DFT results

[SCAN] ScIn2AlGa2N6 in #8 (remark: doubtful: it includes the strain energy of another functional's geometry): ScIn2Ga3N6–ScIn2Al3N6 mixing energy (Cm endmembers as reference) = -0.749 meV atom⁻¹